1. orthorhombic Ba9 Cd4 Sb8 Te1 [Imm2, No. 44]: r2SCAN+rVV10 bulk modulus K 31 GPa